Within AM05, Cd3PbSe4 in #38 is found to have a lowest optical phonon at the zone centre (negative if imaginary) of 17.15 cm⁻¹.

MnNi2Si in #225 was studied in DFT-PBEsol, where its lowest optical phonon at the zone centre (negative if imaginary) equals 142.1 cm⁻¹.

Within PBE+D3, InNa2AgO2 in #107 is found to have a lowest optical phonon at the zone centre (negative if imaginary) of 30.56 cm⁻¹.

Within SevenNet-l3i5 (machine-learned potential), MnSnO3 in #161 is found to have a lowest optical phonon at the zone centre (negative if imaginary) of 125.0 cm⁻¹.

Within Stillinger-Weber (force field), CdHgTe2 in P3m1 (+1% biaxial strain in the (0001) plane) is found to have a lowest optical phonon at the zone centre (negative if imaginary) of 45.20 cm⁻¹.

Within PBE+D3(BJ), HfSeTe in P2/m (-1.2% uniaxial strain along [100]) is found to have a lowest optical phonon at the zone centre (negative if imaginary) of 33.93 cm⁻¹.

CoAl3 in #123 (+1.2% uniaxial deformation along [100]) was studied in EAM (force field), where its lowest optical phonon at the zone centre (negative if imaginary) equals 132.9 cm⁻¹.

MnFe6Co in #123 was studied in DFT-PBE, where its lowest optical phonon at the zone centre (negative if imaginary) equals 174.7 cm⁻¹.